Simulation summary

Task: estimate the r2SCAN+rVV10 result for LaScP2 (R-3m) (on the lattice of LaYP2).
Answer: density of electronic states g(E) within roughly 0.2 eV on either side of the Fermi level 0.064 states/eV per atom

Q: What does HSE06+D3(BJ) give for C6H16Cu2N2O12 (P-1) (at 0.5 GPa)?
A: The calculated band-gap energy is 0.74 eV.

Q: What does LDA give for Ge<sub>2</sub>Sb<sub>2</sub>Se<sub>5</sub> (P-3m1, trigonal) (P-3m1-type order, 43% pairs of dissimilar atoms) (remark: doubtful: it includes the strain energy of another functional's geometry)?
A: The E<sub>rel</sub> (reference: P-3m1 ordering, 29% unlike pairs) is 21.17 meV/atom.

Task: estimate the mBEEF result for Mn4NiC2As (P-6m2) (+1.6% biaxial strain in the (11-20) plane, other dimensions held).
Answer: magnetization M 1.28 μ_B/atom

Task: estimate the PET-OMat-S (machine-learned potential) result for ZrRuCoAl (F-43m) (on the lattice of ZrRuCoGa).
Answer: polycrystalline longitudinal sound velocity 6.101 km/s, polycrystalline shear wave velocity 3.325 km/s and elastic-constant Debye temperature T<sub>D</sub> 449.9 K

As measured, unstrained CdF2 (Fm-3m) has an electron mass of 0.4 m_e.
Q: What does r²SCAN give for PbCl2-type cadmium(II) fluoride ((010) in-plane biaxial strain of +3%)?
A: The effective mass of electrons is 0.36 mₑ.

Task: estimate the HSE06+D3(BJ) result for C<sub>14</sub>N<sub>2</sub>H<sub>6</sub>SeS (P1, triclinic).
Answer: effective mass of electrons 0.44 mₑ

Q: What does rev-vdW-DF2 give for InSbTe<sub>3</sub> (Cmc2<sub>1</sub>, orthorhombic)?
A: The E<sub>f</sub> is -0.18 eV atom⁻¹.